With r2SCAN+rVV10, we obtain for C7H12AgBrN2O7S in P-1 an energy above hull of 168 meV/atom, a cohesive energy of 4.44 eV/atom and a density of 2.35 g/cm³.